## Cu2Te3 (C2/m)
r2SCAN+rVV10 results
volume: 25.5 Å³ per atom